HSE06-D3(BJ)//r2SCAN+rVV10 predicts that the reaction O-H* + ZrCl4 → O-ZrCl3* + HCl (first ligand exchange) on hydroxylated monoclinic HfO2(001), with 7.6 bridging OH per nm² (1.06 nm² surface cell) has a calculated E_LUMO − E_HOMO of the thin slab before the step (surface states counted) of 5.93 eV, an E_HOMO (slab, vs. vacuum, before reaction) of -7.85 eV, a position of the initial slab's lowest empty electronic state relative to E_vac of -1.92 eV, a calculated gap between the highest occupied and lowest unoccupied levels of the thin slab at the transition state (surface states included) of 5.30 eV, a calculated band gap of the thin slab after the reaction step (surface states included, any gas-phase product removed) of 5.74 eV and an energy of the slab's highest occupied state with respect to vacuum after reaction and desorption of any gaseous byproduct of -8.71 eV.
HSE06-D3(BJ)//r2SCAN+rVV10 gives the etch step (*O)Si(OH)3 + H2O(g) + H2O(g) → *OH + H2O(g) + Si(OH)4(g) (H2O breaking the last Si-O back bond, with a second H2O as the proton's relay; once the site has reacted with 2 H2O) on a-SiO₂ surface with OH coverage of 4.1 nm⁻² (at the Si atom initially coordinated to four O atoms at 1.61, 1.61, 1.63 and 1.65 Å, breaking the 1.63 Å bond, 1.45 nm² supercell) (remark: one patch of a glass that a learned potential made; one site of one small amorphous model; the surface is metastable, as it has a lower form) a calculated thin-slab energy gap before the reaction step, taking surface states into account of 7.34 eV, a HOMO level of the slab before the etch step (E_vac = 0) of -8.99 eV, a lowest unoccupied orbital energy of the initial slab on the absolute vacuum scale of -1.65 eV, a calculated gap between the highest occupied and lowest unoccupied levels of the thin slab at the TS, including surface states of 6.29 eV, a calculated band gap Eg of the thin slab after reaction (surface states included, any gas-phase product removed) of 7.51 eV and a slab HOMO energy vs. vacuum after reaction, with any gas-phase product removed of -8.92 eV.
HSE06-D3(BJ)//r2SCAN+rVV10 gives the etch step (*N)2(*NH)SiCl + HF(g) + NH3(g) → (*N)2(*NH)SiF + HCl(g) + NH3(g) (HF replacing Cl, with NH3 as the proton's relay) on Cl/NH-terminated β-Si₃N₄(0001) (6.0 Cl/nm², 6.0 NH/nm²) (1.50 nm² supercell) (remark: one edge is a state of the slab's back; the saddle covers only a later part of the step) a calculated gap between the highest occupied and lowest unoccupied levels of the thin slab at the TS, including surface states of 4.84 eV.
HSE06-D3(BJ)//r2SCAN+rVV10 predicts that the etch step XeF2(g) → 2 F (each on 1 Si) + Xe (near the surface, with no covalent bond to it) (XeF2 breaking its Xe-F bond) on adsorbate-free Si(100)-p(2×2) with tilted Si–Si dimers (1.18 nm² supercell) (remark: its k-points omit Γ, so the gap may be too wide) has a calculated thin-slab energy gap before the reaction step, taking surface states into account of 0.80 eV, a HOMO level of the slab before the etch step (E_vac = 0) of -5.50 eV, a lowest unoccupied orbital energy of the initial slab on the absolute vacuum scale of -4.70 eV and a calculated bandgap of the thin slab with surface states in the adsorbed-product configuration of 0.97 eV.
HSE06-D3(BJ)//r2SCAN+rVV10 predicts that the etch step (*Ge)2(*GeH)GeF + HF(g) + H2O(g) → (*Ge)(*GeH)GeF2 + *GeH + H2O(g) (HF breaking the Ge-Ge back bond, with H2O as the proton's relay) on Ge(100)-(2×1), with one H on each dimer atom (1.28 nm² cell) (remark: its k-points omit Γ, so the gap may be too wide) has a calculated thin-slab energy gap before the reaction step, taking surface states into account of 1.75 eV, a HOMO level of the slab before the etch step (E_vac = 0) of -5.42 eV, a lowest unoccupied orbital energy of the initial slab on the absolute vacuum scale of -3.67 eV, a calculated gap between the highest occupied and lowest unoccupied levels of the thin slab at the TS, including surface states of 1.71 eV, a calculated band gap Eg of the thin slab after reaction (surface states included, any gas-phase product removed) of 1.78 eV and a slab HOMO energy vs. vacuum after reaction, with any gas-phase product removed of -5.67 eV.
HSE06-D3(BJ)//r2SCAN+rVV10 predicts that the etch step (*Si)GeH3 + *Si-H → *Si + *Si + GeH4(g) (GeH4 leaving, with a neighbour's H; once the site has reacted with 2 H2) on hydrogen-passivated Si₀.₅Ge₀.₅(100)-2×1 surface with a single H bonded to every dimer atom (Ge site with initial Ge-H bond lengths of 1.53, 1.53 and 1.54 Å and Ge-Si of 2.39 Å, cleavage of the 2.39 Å bond, 1.22 nm² surface cell) (remark: its k-points omit Γ, so the gap may be too wide; may include the relief of strain in an etched pit; one random arrangement of the alloy) has a calculated band gap Eg of the thin slab after reaction (surface states included, any gas-phase product removed) of 1.03 eV, a slab HOMO energy vs. vacuum after reaction, with any gas-phase product removed of -5.34 eV and a lowest unoccupied energy level of the slab relative to vacuum after the reaction step and removal of any gaseous product of -4.31 eV.
r2SCAN+rVV10 gives the etch step *NH + HCl(g) → Cl (on 1 Ga) + *NH-H (HCl splitting its H-Cl bond) on GaN(10-10), with one OH on each top Ga and one H on each top N (0.99 nm² cell) a calculated thin-slab energy gap before the reaction step, taking surface states into account of 2.88 eV and a calculated band gap Eg of the thin slab after reaction (surface states included, any gas-phase product removed) of 2.88 eV.
HSE06-D3(BJ)//r2SCAN+rVV10 gives the etch step *GaBr2 + HBr(g) → *GaBr2-Br + H (on 1 Br) (HBr splitting its H-Br bond; once the site has reacted with 2 HBr) on bare amorphous InGaZnO4 (at a site with one Ga that starts bonded to O at 1.86, O at 1.96, O at 2.01, O at 2.03 and Br at 2.36 Å, 1.16 nm² cell) (remark: one patch of a glass that a learned potential made; the reference surface relaxed to a lower form; the site starts with other ligands than the equation's) a calculated thin-slab energy gap before the reaction step, taking surface states into account of 2.82 eV, a HOMO level of the slab before the etch step (E_vac = 0) of -7.64 eV, a lowest unoccupied orbital energy of the initial slab on the absolute vacuum scale of -4.82 eV and a calculated bandgap of the thin slab with surface states in the adsorbed-product configuration of 2.61 eV.
HSE06-D3(BJ)//r2SCAN+rVV10 predicts that the etch step (*C)3SiH + F2(g) → (*C)2SiHF + *CF (F2 breaking the Si-C back bond) on 4H-SiC(0001), with one H on each top Si atom (0.98 nm² cell) (remark: a ligand bridges two atoms, which the equation doesn't show; on the hexagonally stacked one of this polytype's two terraces) has a calculated band gap Eg of the thin slab after reaction (surface states included, any gas-phase product removed) of 3.38 eV, a slab HOMO energy vs. vacuum after reaction, with any gas-phase product removed of -6.70 eV and a lowest unoccupied energy level of the slab relative to vacuum after the reaction step and removal of any gaseous product of -3.32 eV.
HSE06-D3(BJ)//r2SCAN+rVV10 predicts that the etch step COF2(g) → COF (on 1 Al and 1 N) + F (on 1 Al) (COF2 breaking its C-F bond) on clean AlN(101̄0) (0.93 nm² supercell) has a calculated thin-slab energy gap before the reaction step, taking surface states into account of 3.89 eV, a HOMO level of the slab before the etch step (E_vac = 0) of -6.34 eV, a lowest unoccupied orbital energy of the initial slab on the absolute vacuum scale of -2.45 eV and a calculated bandgap of the thin slab with surface states in the adsorbed-product configuration of 3.98 eV.